DFT results

## GaAlPSb (space group R3m, no. 160)
PET-OMat-S (machine-learned potential) results
remark: doubtful: it includes the strain energy of another functional's geometry
heat of formation: -0.22 eV/atom

## forsterite (Mg2SiO4) (space group Pnma), -4.5% uniaxial strain along [100]
PBEsol results
computed min. direct gap: 4.698 eV
measured: unstrained Mg2SiO4 (forsterite, Pnma): optical gap 7.5 eV (single crystal, onset of absorption, possibly excitonic, band gap may be higher, optical transmission)